[derived from the RPA on the volume (on r²SCAN's orbitals)] Th4Ni2C5 (P2/m): thorium mass per unit volume (RPA) = 8.66 g/cm3
[derived from the RPA on the volume (on r²SCAN's orbitals)] ThNiGe3 (P2/m): thorium mass per unit volume (RPA) = 4.13 g/cm3
[derived from the RPA on the volume (on r²SCAN's orbitals)] Th2Cu2Pb (P4/mbm): thorium mass per unit volume (RPA) = 6.63 g/cm3
[derived from the RPA on the volume (on r²SCAN's orbitals)] ThMn2Ge2 (I4/mmm): thorium mass per unit volume (RPA) = 4.15 g/cm3
[derived from the RPA on the volume (on r²SCAN's orbitals)] Th2C2Se (C2/c): thorium mass per unit volume (RPA) = 7.79 g/cm3
[derived from the RPA on the volume (on r²SCAN's orbitals)] Th2SnN2 (I4/mmm): thorium mass per unit volume (RPA) = 6.70 g/cm3
[derived from the RPA on the volume (on r²SCAN's orbitals)] SrTh3Bi4 (Cmmm): thorium mass per unit volume (RPA) = 4.25 g/cm3
[derived from the RPA on the volume (on r²SCAN's orbitals)] ThRuSi3 (I4mm): thorium mass per unit volume (RPA) = 4.36 g/cm3